{"formula": "Ta(110) + 1.1 O/nm² (adsorbed on the bare surface)", "case": "surface area of 0.92 nm² per cell", "xc": "r2SCAN+rVV10", "mean Bader charge (added O bonded to 3 Ta) [e]": -1.27, "mean O-Ta bond length (added O bonded to 3 Ta) [Å]": 2.045}